DFT results

According to transition-state theory on ωB97M-V//r2SCAN+rVV10, the reaction Mo(CO)6 → Mo(CO)5* + CO at a full inhibitor layer of acetylacetone (enol) (bound by Hacac + OH* → C5H7O2* + H2O; 3.6 per nm²) on amorphous Al₂O₃ with 7.2 OH/nm² (1.11 nm² surface unit cell, gas-phase pressure of 10 Pa) (remark: not checked against measurements; a surface atom is drawn up, over an unknown barrier; an unconfirmed saddle; one patch of a glass that a learned potential made; the slab has a lower form; with estimated vibrations) has a log10 of the rate constant of the reaction from the adsorbed state in s⁻¹ (250 °C) of -5.5.
According to transition-state theory on rev-vdW-DF2//r2SCAN+rVV10, the reaction [C5H15N2Si]* + Ru(tmm)(CO)3 → [C5H15N2Si]Ru(tmm)(CO)2* + CO (Ru(tmm)(CO)3 = tricarbonyl(trimethylenemethane)ruthenium) at a full inhibitor layer of tris(dimethylamino)(methyl)silane (bound by SiMe(NMe2)3 + H* → SiC5H15N2* + C2H7N; 1.4 per nm²) on amorphous SiO₂ with 4.1 OH/nm² (1.45 nm² surface unit cell, gas-phase pressure of 10 Pa) (remark: not checked against measurements; an unconfirmed saddle; one patch of a glass that a learned potential made; the slab has a lower form; with estimated vibrations) has a log10 of the rate constant of the reaction from the adsorbed state in s⁻¹ (250 °C) of -7.4.
At the transition-state theory on HSE06-D3(BJ)//r2SCAN+rVV10 level, the reaction N-H* + Mo(C6H6)2 → N-Mo(C6H6)(C6H6·H)* on AlN(0001), with NH2 on three in four of the top Al atoms and NH3 on the rest (1.00 nm² cell, gas at 10 Pa) (remark: r2SCAN+rVV10 missed its lab check on sticking probabilities; a lower path may exist; an upper limit; the polar slab has an unscreened field; with estimated vibrations) shows a log10 of the rate constant of the reaction from the adsorbed state in s⁻¹ (250 °C) of -23.4.
According to transition-state theory on rev-vdW-DF2//r2SCAN+rVV10, the reaction [C4H9S]* + Hf(NMe2)4 → NMe2* + [C4H9S]Hf(NMe2)3* (Hf(NMe2)4 = tetrakis(dimethylamido)hafnium) at a full inhibitor layer of diethyl sulfide (bound by Et2S → C4H9S* + ½ H2; 2.7 per nm²) on bare Cu(111) (1.48 nm² cell, gas at 10 Pa) (remark: not checked against measurements; with estimated vibrations) has a log10 of the rate constant of the reaction from the adsorbed state in s⁻¹ (250 °C) of -10.4.
At the transition-state theory on optB88-vdW//r2SCAN+rVV10 level, the reaction HfI4 → HfI4* (between the inhibitors) at a full inhibitor layer of butanal (bound by butanal → C4H7O* + ½ H2; 3.8 per nm²) on clean Ru(0001) (1.57 nm² surface unit cell, gas-phase pressure of 10 Pa) (remark: not checked against measurements; from a constrained structure, not a true saddle; the inhibitors move aside, over an unknown barrier; the top may be a constrained point on the way into the layer; with estimated vibrations) shows a log10 of the rate constant of the reaction from the adsorbed state in s⁻¹ (250 °C) of 9.8.
At the transition-state theory on optB88-vdW//r2SCAN+rVV10 level, the reaction [C2H3O2]* + Zr(NMe2)4 → NMe2* + [C2H3O2]Zr(NMe2)3* (Zr(NMe2)4 = tetrakis(dimethylamido)zirconium) at a full inhibitor layer of acetic acid (bound by AcOH → C2H3O2* + ½ H2; 7.4 per nm²) on clean W(110) (1.48 nm² surface unit cell, gas-phase pressure of 10 Pa) (remark: not checked against measurements; from a constrained structure, not a true saddle; with estimated vibrations) shows a log10 of the rate constant of the reaction from the adsorbed state in s⁻¹ (250 °C) of -63.6.
According to transition-state theory on optB88-vdW//r2SCAN+rVV10, the reaction Ru(tmm)(CO)3 → C7H5O3Ru* + H* (by C-H scission; Ru(tmm)(CO)3 = tricarbonyl(trimethylenemethane)ruthenium) at a full inhibitor layer of butylphosphonic acid (bound by BuPO3H2 → PC4H10O3* + ½ H2; 5.9 per nm²), less one molecule per cell, on clean Mo(110) (1.54 nm² surface unit cell, gas-phase pressure of 10 Pa) (remark: not checked against measurements; from a constrained structure, not a true saddle; the inhibitors move aside, over an unknown barrier; the reference layer relaxed to a lower form; with estimated vibrations) has a log10 of the rate constant of the reaction from the adsorbed state in s⁻¹ (250 °C) of -42.6.
At the transition-state theory on optB88-vdW//r2SCAN+rVV10 level, the reaction MoCl5 → MoCl4* + Cl* at a full inhibitor layer of butanethiol (bound by BuSH + OH* → C4H9S* + H2O; 4.1 per nm²), less one molecule per cell, on amorphous MoO₃ with 4.1 OH/nm² (model of the native oxide on Mo) (1.46 nm² surface unit cell, gas-phase pressure of 10 Pa) (remark: not checked against measurements; a structure isn't fully relaxed; from a constrained structure, not a true saddle; may be too low, as electrons probably enter the slab's coarsely sampled conduction band; one patch of a glass that a learned potential made; with estimated vibrations) shows a log10 of the rate constant of the reaction from the adsorbed state in s⁻¹ (400 °C) of 7.5.
According to transition-state theory on rev-vdW-DF2//r2SCAN+rVV10, the reaction [C2H5O]* + Ru(EtCp)2 → EtCp* + [C2H5O]Ru(EtCp) (Ru(EtCp)2 = bis(ethylcyclopentadienyl)ruthenium) at a full inhibitor layer of ethanol (bound by EtOH → C2H5O* + ½ H2; 5.4 per nm²) on bare Co(0001) (1.47 nm² cell, gas at 10 Pa) (remark: not checked against measurements; a higher saddle may lie on the way; an inhibitor lifts off the surface, over an unknown barrier; an unconfirmed saddle; with estimated vibrations) has a log10 of the rate constant of the reaction from the adsorbed state in s⁻¹ (250 °C) of -18.2.
At the transition-state theory on HSE06-D3(BJ)//r2SCAN+rVV10 level, the reaction [C5H9O2]* + HfCp(NMe2)3 → NMe2* + [C5H9O2]Hf(C5H5)(NMe2)2 (HfCp(NMe2)3 = (cyclopentadienyl)tris(dimethylamido)hafnium) at a full inhibitor layer of pivalic acid (bound by tBuCOOH + NH2* → C5H9O2* + NH3; 3.4 per nm²), less one molecule per cell, on a-Si₃N₄ with 4.3 NH₂/nm² and 4.3 NH/nm² (1.16 nm² surface unit cell, gas-phase pressure of 10 Pa) (remark: not checked against measurements; from a constrained structure, not a true saddle; its edge-sharing tetrahedra may be unusually reactive; one patch of a glass that a learned potential made; the slab has a lower form; with estimated vibrations) shows a log10 of the rate constant of the reaction from the adsorbed state in s⁻¹ (250 °C) of -33.9.
According to transition-state theory on rev-vdW-DF2//r2SCAN+rVV10, the reaction [C6H6N]* + Mo(C6H6)2 → [C6H6N]Mo(C6H6)* + C6H6 at a full inhibitor layer of aniline (bound by aniline → C6H6N* + ½ H2; 4.5 per nm²), less one molecule per cell, on clean TiN (100) facet (1.78 nm² surface unit cell, gas-phase pressure of 10 Pa) (remark: not checked against measurements; an unconfirmed saddle; other bonds change too; with estimated vibrations) has a log10 of the rate constant of the reaction from the adsorbed state in s⁻¹ (250 °C) of -5.3.
According to transition-state theory on optB88-vdW//r2SCAN+rVV10, the reaction aniline → NHPh* + H* (by N-H scission) on OH-covered wurtzite CoO(0001) (5.7 bridging OH/nm²) as a model for the native oxide on Co (1.40 nm² surface unit cell, gas-phase pressure of 10 Pa) (remark: r2SCAN+rVV10 missed its lab check on sticking probabilities; a lower path may exist; includes a rearrangement of the surface; this method nearly closes the oxide's gap; with estimated vibrations) has a log10 of the rate constant of the reaction from the adsorbed state in s⁻¹ (250 °C) of 4.6.